Simulation summary

## trigonal Ni2InTe3 (P-3m1, No. 164)
r2SCAN+rVV10 results
rigidity modulus: 26.8 GPa
modulus of elasticity: 68.7 GPa
Poisson coefficient: 0.28
density ρ: 7.59 g cm⁻³
modulus of hydrostatic compression: 50.4 GPa
universal anisotropy index (5G_V/G_R + K_V/K_R − 6): 1.5

## hexagonal BaMg6Zn4 (P-6m2, No. 187)
r2SCAN meta-GGA results
rigidity modulus: 30.8 GPa
modulus of elasticity: 74.8 GPa
Poisson coefficient: 0.21
density ρ: 3.77 g cm⁻³
modulus of hydrostatic compression: 43.6 GPa
universal anisotropy index (5G_V/G_R + K_V/K_R − 6): 0.08